{"compound": "ORa", "space_group": "P6₃mc, no. 186", "method": "GAM", "volume per atom [A^3/atom]": 30.0}
{"compound": "ScAl2Ga2N5", "space_group": "I-4m2", "system": "+0.5% biaxial strain in the (001) plane", "method": "MACE-MPA-0+D3(BJ) (machine-learned potential)", "volume per atom [A^3/atom]": 11.6}
{"compound": "CrMoSb₄", "space_group": "Cm, no. 8", "method": "PET-OMat-S (machine-learned potential)", "volume per atom [A^3/atom]": 20.9}
{"compound": "Br₂ClCs₄H", "space_group": "P2/m, no. 10", "method": "vdW-DF-C09", "volume per atom [A^3/atom]": 41.0}
{"compound": "SnSbSe2", "space_group": "P21/m", "method": "r²SCAN", "volume per atom [A^3/atom]": 29.2}
{"compound": "TlGeBiI6", "space_group": "P312", "method": "PBEsol", "volume per atom [A^3/atom]": 42.1}
{"compound": "Sc4RhAu2Ga", "space_group": "R-3m", "method": "SG4", "volume per atom [A^3/atom]": 18.2}
{"compound": "Ag2InSbSe4", "space_group": "Fmm2", "method": "HSE06", "volume per atom [A^3/atom]": 28.4}
{"compound": "ordered Ba₁.₅Sr₀.₅GeO₃", "space_group": "P3̄m1, no. 164", "system": "biaxially strained by +1% in the (101̄0) plane", "method": "PBEsol", "volume per atom [A^3/atom]": 18.4}
{"compound": "CuCd2InSe4", "space_group": "Cm", "method": "PBEsol", "volume per atom [A^3/atom]": 25.9}
{"compound": "IrNiP", "space_group": "P4/nmm", "method": "r²SCAN", "volume per atom [A^3/atom]": 12.1}
{"compound": "La3Rh2ZnGa2", "space_group": "Cm", "method": "PET-OMat-S (machine-learned potential)", "volume per atom [A^3/atom]": 23.6}
{"compound": "CoIrRu₄", "space_group": "P3m1, no. 156", "system": "under uniaxial strain of -1.6% in the [112̄0] direction", "method": "PBEsol", "volume per atom [A^3/atom]": 12.9}
{"compound": "ordered Sc₂Ni₃Sn₀.₅Ge₁.₅", "space_group": "Pm, no. 6", "system": "at p = 4.5 GPa", "method": "r²SCAN", "volume per atom [A^3/atom]": 14.8}
{"compound": "CoGa₂HgSr", "space_group": "P4/mmm, no. 123", "method": "LDA", "volume per atom [A^3/atom]": 20.3}
{"compound": "Zr2NiS4", "space_group": "Cm", "system": "-4.5% uniaxial strain along [010]", "method": "r²SCAN", "volume per atom [A^3/atom]": 18.9}
{"compound": "BeHgMg₂Te₄", "space_group": "P3m1, no. 156", "method": "HSE06", "volume per atom [A^3/atom]": 31.3}
{"compound": "Mn₃TaZr₂", "space_group": "P4/mmm, no. 123", "system": "under uniaxial strain of +1.6% in the [001] direction", "method": "PBEsol", "volume per atom [A^3/atom]": 15.1}
{"compound": "GeMgPb₂Te₄", "space_group": "Cmmm, no. 65", "system": "at p = 2 GPa", "method": "MACE-MPA-0 (machine-learned potential)", "volume per atom [A^3/atom]": 30.3}
{"compound": "LiBrF6", "space_group": "R-3m", "method": "r²SCAN", "volume per atom [A^3/atom]": 14.9}
{"compound": "SnTe₂", "space_group": "P6₃mc, no. 186", "system": "biaxially strained by -2% in the (0001) plane", "method": "rev-vdW-DF2", "remark": "doubtful: it relaxed to a cell whose proportions differ from the given one's by over 8%", "volume per atom [A^3/atom]": 30.9}
{"compound": "Au2SnBi", "space_group": "Pmmn", "method": "PET-OMat-S (machine-learned potential)", "volume per atom [A^3/atom]": 25.0}
{"compound": "BaNbO₆PbTa", "space_group": "F4̄3m, no. 216", "method": "SCAN+rVV10", "volume per atom [A^3/atom]": 13.4}
{"compound": "S₈Sn₂TiW", "space_group": "C2/m, no. 12", "method": "r²SCAN", "volume per atom [A^3/atom]": 22.4}